Simulation summary

We ran PBE on V2NiGaN (P4/mmm) (on the lattice of Mn2NiGaN) and found that its magnetic moment per atom is 0.00 μ_B/atom.